Calculated properties

Formula, Space group, Case, Theory, Remark, Result, measured
In2Al2S5O, C2, -1% uniaxial strain along [100], r2SCAN meta-GGA, -, conduction-band effective mass 0.19 m₀, -
tetragonal Ir-Pt compound IrPt3, "P4/mmm, #123", under +2.4% shear between [100] and [001], rev-vdW-DF2, -, D(E) averaged from about 0.2 eV below to about 0.2 eV above E_F 1.645 states/eV per atom; total energy per atom referenced to zero strain 3.236 meV atom⁻¹; shear stress 2.868 GPa, -
MgSnS2 (magnesium tin sulfide), -, "2D slab, uniaxial ε = +4% along the shortest lattice translation", GLLB-SC, -, calculated min. direct gap 3.108 eV, -
tetragonal Zr3TiN4 (zirconium titanium nitride), "P4/mmm, #123", "(001) biaxial strain, ε = +0.75%", LDA (VWN), -, D(E) averaged from about 0.2 eV below to about 0.2 eV above E_F 0.381 states/eV per atom, -
trigonal Cu2InAlO4 (copper indium aluminum oxide), "P-3m1, #164", -, r2SCAN meta-GGA, -, mean atomic volume 12 Å^3/atom, -
monoclinic Ta-Co-Ag-Cu compound Ta4Co6AgCu, "Cm, #8", -, DFT (PBE), -, D(E) averaged from about 0.4 eV below to about 0.4 eV above E_F 1.253 states/eV per atom, -
monoclinic Mo4SSe3Te4, "Pm, #6", -0.8% uniaxial strain parallel to [010], r2SCAN+rVV10, -, mean atomic volume 23 Å^3/atom, -
ScY2AlN4, P-42m, -, DFT (PBEsol), doubtful, average high-frequency dielectric constant 6.698; isotropically averaged refractive index n(λ → ∞) 2.588, -
NaNbO3, R3c, -, HSE06@PBE, -, calculated energy gap 4.7 eV, NaNbO3 (Pbcm): band gap = 3.4 eV (approximate typical value)
tetragonal In6BP5As2, "I4mm, #107", -, r2SCAN meta-GGA, -, E_form 0.0 eV per atom, -
tetragonal Cs2FCl, "P4/mbm, #127", -, SevenNet-0 (machine-learned potential), -, E_form -2.2 eV per atom, -
hexagonal Mn2AlAs3 (manganese aluminum arsenide), "P-6m2, #187", lattice parameters set to Sc2AlAs3 values, DFT (PBEsol), -, D(E) averaged from about 0.2 eV below to about 0.2 eV above E_F 0.585 states/eV per atom; degree of spin polarisation around E_F 6.01 %; max. atomic spin moment m_s 3.481 μB, -